Calculated properties

With PBE, we obtain for a nanosheet of WSSe (parallel bilayer, S-on-Se stacking) (remark: doubtful) an ionization energy of 4.3 eV.
With PBE, we obtain for a sheet of PtS2 an ionization energy of 6.4 eV.